Simulation summary

formula; space group; system; functional; density of states N(E) averaged over approximately EF ± 0.4 eV [states/eV per atom]
LaYGeSe; R3m; neutral Ge-on-Se antisite, 28-atom cell; PBEsol; 0.485
monoclinic Ta2Mo; C2/m; -; PBEsol; 0.861